gaseous TaCl5(PMe3)⁺, doublet, cation of: pentachloro(trimethylphosphine)tantalum; ωB97X-D3(BJ); ∠(Cl–Ta–P)_max 166 °